Simulation summary

With r2SCAN+rVV10, we obtain for the (10-12) surface plane of W5N6 (space group P6_3/mcm, #193) a surface energy of 3.2 J/m2.

Calculations on the (113) surface plane of Al2TiGe (space group P4_2/mmc, #131) with r²SCAN yield a surface energy of 1.2 J/m2.

Calculations on the (100) surface plane of SnBa3Si3Se (space group Cc, #9) with r2SCAN+rVV10 yield a surface energy of 0.6 J/m2.

Calculations on the (110) surface plane of LiSi2P3 (space group Cmc2_1, #36) with r²SCAN yield a surface energy of 0.7 J/m2.

With r2SCAN+rVV10, we obtain for the (20-21) surface plane of Bi2InAu2 (space group P6_3/mmc, #194) a surface energy of 0.7 J/m2.

Calculations on the (100) surface of La2NiPtO6 (space group P21/c) with r²SCAN yield a surface energy of 1.4 J/m2.

Calculations on the (010) surface plane of P2O3 (space group P2_1, #4) with r2SCAN+rVV10 (remark: may be polar) yield a surface energy of 0.9 J/m2.

With DFT-LDA, we obtain for the (334) surface plane of ZnBe2Ca2SrSi3 (space group Cmcm, #63) a surface energy of 1.2 J/m2.

With r²SCAN, we obtain for the (121) surface plane of AlYGeO5 (space group Pbam, #55) a surface energy of 1.5 J/m2.

Calculations on the (031) surface plane of Cr2GeO6 (space group Pmn2_1, #31) with r²SCAN yield a surface energy of 1.2 J/m2.

With r²SCAN, we obtain for the (100) surface plane of WNaO3 (space group P4/mbm, #127) a surface energy of 1.4 J/m2.

With r²SCAN, we obtain for the (001) surface plane of AlGaTa2 (space group P4mm, #99) a surface energy of 1.1 J/m2.

Calculations on the (110) surface plane of BeMgTe2 (space group Pna2_1, #33) with r²SCAN yield a surface energy of 0.3 J/m2.

With r²SCAN, we obtain for the (111) surface plane of AlNiSi (space group F-43m, #216) (non-spin-polarized) a surface energy of 1.7 J/m2.

Calculations on the (320) surface plane of V2Hf2Si3 (space group P2_1/c, #14) with r²SCAN yield a surface energy of 2.4 J/m2.

With r²SCAN, we obtain for the (210) surface plane of ZnZrGe (space group Pnma, #62) a surface energy of 1.3 J/m2.

With r²SCAN, we obtain for the (21-30) surface of CoPt2Sn3 (space group P63/mmc) a surface energy of 1.2 J/m2.

Calculations on the (211) surface of Sr20Ge11 (space group Amm2) with r²SCAN yield a surface energy of 0.6 J/m2.

With r²SCAN, we obtain for the (001) surface plane of CuLiSb2S4 (space group Pm, #6) a surface energy of 0.2 J/m2.

With r²SCAN, we obtain for the (02-21) surface of YBiW2N6 (space group R3) a surface energy of 1.2 J/m2.

With r2SCAN+rVV10, we obtain for the (111) surface plane of AuRbCl4 (space group C2/c, #15) a surface energy of 0.2 J/m2.

With r²SCAN, we obtain for the (001) surface plane of MoNbGe2Sb2 (space group Pmma, #51) a surface energy of 0.7 J/m2.

Calculations on the (021) surface plane of Mo2Na2O7 (space group C2/m, #12) with r²SCAN yield a surface energy of 0.3 J/m2.

With r²SCAN, we obtain for the (110) surface of In3TaO7 (space group C2221) a surface energy of 0.9 J/m2.

Calculations on the (0001) surface plane of Sn5Mg2Te8 (space group R-3m, #166) with r²SCAN yield a surface energy of 0.1 J/m2.

Calculations on the (110) surface plane of Ga11ZnCd11Ag12GdTe36 (space group Cm, #8) with r2SCAN+rVV10 yield a surface energy of 0.5 J/m2.

With r²SCAN, we obtain for the (110) surface of WNiBe (space group Imma) (no spin) a surface energy of 3.3 J/m2.

Calculations on the (01-1) surface plane of Hf2Ge8TaMoF32 (space group P-1, #2) with r2SCAN+rVV10 (remark: perhaps lowered by a distortion) yield a surface energy of 0.2 J/m2.

Calculations on the (100) surface plane of MoWC (space group P2_1/c, #14) with r²SCAN yield a surface energy of 3.0 J/m2.

Calculations on the (001) surface plane of Han purple (CuBaSi2O6) (space group I4/mmm, #139) with r2SCAN+U yield a surface energy of 0.6 J/m2.

With r2SCAN+rVV10, we obtain for the (121) surface of Sr3BSbN2 (space group Pnma) (remark: perhaps lowered by a distortion) a surface energy of 0.7 J/m2.

With r²SCAN, we obtain for the (103) surface plane of Ti2RhTe4 (space group C2/m, #12) a surface energy of 0.3 J/m2.